Pt3Sn7Bi2 (space group #156) was studied in r2SCAN, where its ΔH_f equals -0.28 eV/atom.
Within PBE, BiGaTeO6 (space group #163) is found to have a ΔH_f of -1.32 eV/atom.
Within r2SCAN+U, NiCoO2 (space group #166) is found to have a ΔH_f of -1.23 eV/atom.
Within r2SCAN, CsSr2ReO6 (space group #4) is found to have a ΔH_f of -2.48 eV/atom.
Within r2SCAN, RbPb3O6 (space group C2/m) is found to have a ΔH_f of -1.08 eV/atom.
Ra2PbPoO6 (space group C2/m) was studied in HSE06, where its ΔH_f equals -1.66 eV/atom.
Within r2SCAN+U, MnRhO3 (space group #33) is found to have a ΔH_f of -1.47 eV/atom.
Experimentally, Cs2WCl6 (Fm-3m) has a formation enthalpy of -1446 kJ/mol (298 K, combustion calorimetry). Within PBE, vacancy-ordered double perovskite Cs2WCl6 is found to have a ΔH_f of -1.47 eV/atom.
Sr2CuPtO6 (space group I4/m) was studied in r2SCAN, where its ΔH_f equals -1.63 eV/atom.
Si4As2O11 (space group Cm) was studied in r2SCAN+rVV10, where its ΔH_f equals -2.48 eV/atom.
Rb2In3Sb3Te (space group Cm) was studied in r2SCAN+rVV10, where its ΔH_f equals -0.48 eV/atom.
Within PBE, Tl3AsO4 (space group #173) is found to have a ΔH_f of -1.07 eV/atom.